First-principles data

1. a shorted capacitor of polar (Pca21) ZrO2 (111) between Ru(0001) electrodes, 6 cation planes thick, hcp Ru strained to fit the film, abrupt single-domain model, polarization counted from cubic fluorite, with 1/2 O removed and 1/2 F added for each outermost cation at its top interface, polarized toward the top interface: PBEsol with a finer k-mesh on r²SCAN+rVV10 geometries (remark: not checked against measurements; includes any change in the interface's reconstruction) energy change from the stoichiometric interface (relative to O2 and F2 at 0 K, uncorrected) -0.17 eV per O replaced